crystal, symmetry, case, theory, result
intermetallic V3Cu2 (001), I4/mmm, -, RPBE, adsorption energy of H by RPBE -0.33 eV; adsorption energy of N by RPBE -1.01 eV; adsorption energy of H less that of N by RPBE 0.68 eV
Ag2CdSiO4, Pc, -, r²SCAN, calculated band gap 0.60 eV
barium bismuth oxide Ba7Bi3O2, I4/mmm, -, r2SCAN+rVV10, surface energy of the lowest termination of the easiest face 0.39 J/m²; work function of the lowest termination of the easiest face 2.21 eV
Gd2Co2AlC, Immm, (001) surface, RPBE, adsorption energy of N by RPBE -0.49 eV
rubidium yttrium bromide RbYBr4, C2/c, -, r²SCAN, electronic permittivity by r2SCAN 2.53
zinc hafnium nitride ZnHfN2, P3m1, -, "the study of doping limits (r2SCAN, against HSE06's band edges)", n-type doping limit below the conduction-band bottom 1.10 eV; p-type doping limit above the valence-band top 1.19 eV; higher doping limit 1.19 eV
CaAl2Si2-type BaMg2As2, P-3m1, -, r2SCAN+rVV10, density 4.17 g/cm³; energy above competing phases -127 meV/atom; cohesive energy 3.55 eV/atom
monoclinic monocalcium gallate, -, substitutional Fe on the Ga site, "r2SCAN, against HSE06's band edges", "defect's acceptor level, above the valence-band top 4.41 eV; defect's deepest level, from the nearer band edge 1.63 eV"